First-principles data

With r2SCAN meta-GGA, we obtain for YPd2Zn5 (space group Immm) a Fermi-level DOS projected onto Y 4d orbitals (per eV per Y atom) of 0.77, a Fermi-level DOS projected onto Pd 4d orbitals (per eV per Pd atom) of 0.15 and a Fermi-level DOS projected onto Zn 3d orbitals (per eV per Zn atom) of 0.007.

Calculations on SrIrIn6 (space group P4/mmm) with r2SCAN meta-GGA yield a Fermi-level DOS projected onto Sr 4d orbitals (per eV per Sr atom) of 0.26, a Fermi-level DOS projected onto Ir 5d orbitals (per eV per Ir atom) of 0.34, a Fermi-level DOS projected onto In 5s orbitals (per eV per In atom) of 0.041 and a Fermi-level DOS projected onto In 5p orbitals (per eV per In atom) of 0.27.